{"formula": "gas-phase abstraction WH2Cp2 + CH3 → WHCp2 + CH4", "xc": "ωB97X-D3(BJ)", "reaction entropy ΔSr (298 K, 1 bar) [J/(mol K)]": 1.2, "zero-point energy correction to the reaction enthalpy [kJ/mol]": 13.8}
{"formula": "amorphous InGaZnO4", "case": "O atom (neighbours Zn at 1.89 Å (which has 3 O), In at 2.04 Å (6 O), In at 2.13 Å (5 O); 3.41 Å from the defect) at an O vacancy holding one H (charge 0; as H on metal; the missing O was bonded to 1 In, 1 Ga and 1 Zn; nearest metals In at 1.9 Å, Zn at 2.0 Å, Ga at 2.3 Å, In at 2.8 Å and In at 3.5 Å)", "xc": "r2SCAN", "remark": "a learned potential made the glass; it may ionize in a larger cell; this form is never the stable one in HSE06", "s-orbital spin population in the atom's PAW sphere [electrons]": 0.007, "spin-up minus spin-down p occupancy of the atom's PAW sphere [electrons]": 0.038}
{"formula": "clean Pt(111) surface", "case": "MoCl5 adsorbed on a full inhibitor layer of 3-hexyne (bound by hexyne → C6H9* + ½ H2; 3.0 per nm²), less one molecule per cell,, 1.67 nm² cell", "xc": "transition-state theory on rev-vdW-DF2//r2SCAN+rVV10", "remark": "not checked against measurements; with estimated vibrations", "molecular desorption activation energy from the local Arrhenius slope at 400 °C [eV]": 1.45, "decadic logarithm of the molecular desorption rate constant in s⁻¹ at 250 °C": 4.2, "decadic logarithm of the molecular desorption rate constant in s⁻¹ at 400 °C": 7.3, "decadic logarithm of the molecular desorption rate constant in s⁻¹ at 550 °C": 9.3}
{"formula": "amorphous In-Ga-Zn oxide (In:Ga:Zn = 1:4:1)", "case": "Ga atom (neighbours O at 1.85, 1.86, 1.86 and 2.00 Å; nearest metal In at 3.15 Å; 2.04 Å from the defect) at an O vacancy (charge +1; the missing O was bonded to 3 Ga; nearest metals Ga at 1.8 Å, Ga at 2.0 Å, Ga at 2.2 Å, Zn at 2.9 Å and Ga at 2.9 Å)", "xc": "r2SCAN", "remark": "a learned potential made the glass; it may ionize in a larger cell; this form is never the stable one in HSE06", "s-orbital spin population in the atom's PAW sphere [electrons]": 0.008, "spin-up minus spin-down p occupancy of the atom's PAW sphere [electrons]": 0.003, "d component of the site-projected spin magnetisation (PAW sphere) [electrons]": 0.000}
{"formula": "(001)-oriented Si with an otherwise H-saturated 2×1 surface reconstruction", "case": "reaction Si3H8(g) → Si3H7* + H* (dissociative adsorption) at the two atoms of one dimer (bare Si and bare Si), 2.36 nm² cell", "xc": "transition-state theory on r2SCAN+rVV10", "remark": "this method missed its lab check on barriers", "log_10 r for barrier crossing from the gas phase (r in s⁻¹ per unoccupied site, p = 1 Torr, T = 400 °C)": 3.4, "log_10 r for barrier crossing from the gas phase (r in s⁻¹ per unoccupied site, p = 1 Torr, T = 600 °C)": 2.6, "log_10 r for barrier crossing from the gas phase (r in s⁻¹ per unoccupied site, p = 1 Torr, T = 800 °C)": 2.2, "log_10 r for barrier crossing from the gas phase (r in s⁻¹ per unoccupied site, p = 1 Torr, T = 1000 °C)": 1.9, "log10 k for the surface reaction of the adsorbed reactant (k in s⁻¹, 400 °C)": 11.6, "log10 k for the surface reaction of the adsorbed reactant (k in s⁻¹, 600 °C)": 11.7}
{"formula": "W(CH3)6(ads) → W(CH2)(CH3)5(ads) + H(ads) on the W(110) surface", "xc": "rev-vdW-DF2", "remark": "a reactant or product has no intact minimum", "length of the breaking C-H bond in the transition state [Å]": 1.49, "ν_imag of the transition state (magnitude, slab frozen) [cm^-1]": 1062, "Bader charge on the adsorbate in the transition state (net) [e]": -0.45, "ZPE correction to Ea,fwd [eV]": -0.14}
{"formula": "the reaction BH3* + F* → BH2* + HF* on Mo(321)", "xc": "harmonic transition-state theory on r2SCAN+rVV10//rev-vdW-DF2", "remark": "the same calculation in rev-vdW-DF2 missed its lab check on barriers", "log10 of the forward rate constant in site⁻¹ s⁻¹ at 200 °C and unit coverages": -6.3, "log10 of the forward rate constant in site⁻¹ s⁻¹ at 300 °C and unit coverages": -2.9, "log10 of the forward rate constant in site⁻¹ s⁻¹ at 400 °C and unit coverages": -0.4, "log10(k_rev/s⁻¹) at 300 °C, per site at unit coverages": 10.7}
{"formula": "Pd at the coincidence interface of Cu(111) with Ti-terminated TiN(111)", "case": "one solute atom per 0.66 nm², matched at 4:3 surface cells, rotated by 30°, TiN strained by -2.4% and -2.4%", "xc": "PBEsol", "remark": "not checked against measurements; an idealized interface, with no sites tried inside the TiN", "segregation energy at the most stable site, relative to a substitutional site in bulk Cu (negative = favorable segregation) [eV]": -0.27}
{"formula": "the gas-phase dissociation AsH(iPr)⁺ (rearranged) → AsH + iPr⁺", "xc": "ωB97M-V//ωB97X-D3(BJ)", "remark": "not checked against measurements", "dissociation energy at 0 K [eV]": 1.81}
{"formula": "gas-phase dissociation Si(nPr)F3 → Si(nPr)F2 + F", "xc": "r2SCAN-D4//ωB97X-D3(BJ)", "remark": "not checked against measurements", "bond dissociation energy D_0 [eV]": 6.89}
{"formula": "α-quartz SiO2", "sg": "P3_221", "case": "carbon at the oxygen position (CO), charge 0, spin 1, about C1 symmetry, nucleus: O with 2 Si at 1.61 to 1.62 Å, 2.78 Å from the atom with the most spin", "xc": "HSE06", "¹⁷O principal hyperfine coupling constant (smallest in magnitude) [MHz]": -4.81, "¹⁷O principal hyperfine coupling constant (middle by magnitude) [MHz]": -5.62, "largest-magnitude principal value of the ¹⁷O hyperfine tensor [MHz]": -13.4, "core contribution to the ¹⁷O Fermi contact term [MHz]": 2.27}
{"formula": "gaseous Nb(OEt)2⁺", "case": "triplet, cation of: diethoxoniobium", "xc": "ωB97M-V//ωB97X-D3(BJ)", "remark": "the singlet is spin-contaminated, so the true gap is probably about twice this", "ΔE(triplet → singlet) excluding zero-point energy [eV]": 0.35}